Simulation summary

| Compound | System | Functional | Remark | Result |
|---|---|---|---|---|
| OH-terminated α-quartz SiO$_{2}$(0001) with 9.7 OH nm⁻² as geminal silanols | N atom (in C8H26N4Sn; bonded to H, 2 C and Sn; donating an H bond to O) of reacted Sn(NMe2)4 (turned into C8H26N4Sn (with H2 from the slab, on O)), areal coverage of 0.70 per square nanometer | HSE06 ΔSCF on r2SCAN+rVV10 geometries | not checked against measurements; other products may be lower | XPS chemical shift of N 1s relative to nitrogen bonded to 2 C and Sn in gaseous tetrakis(dimethylamino)tin 2.13 eV |
| β-Si$_{3}$N$_{4}$(0001) termination carrying 6.0 NH$_{2}$ + 6.0 NH per nm² | N atom (in C2H10HfN3; bonded to 2 H and Hf; one of 2 alike) of the adsorbed product of the step N-Hf(NH2)(NMe2)2* + NH3 → N-Hf(NH2)2(NMe2)* + HNMe2 (earlier: Hf(NMe2)4 binds at N-H and loses NMe2 as HNMe2, then NH3 replaces the grafted group's NMe2 with NH2, releasing HNMe2), areal coverage of 0.67 per square nanometer | r2SCAN ΔSCF on r2SCAN+rVV10 geometries | not checked against measurements; the product may have lower forms | XPS chemical shift of N 1s vs. N bonded to 3 H in NH$_{3}$(g) -4.52 eV; initial-state term of ΔE$_{B}$(N 1s) relative to N attached to 3 H in NH$_{3}$ gas -1.97 eV; electronic relaxation part of the nitrogen 1s XPS shift, referenced to N attached to 3 H in NH$_{3}$ vapour -2.55 eV |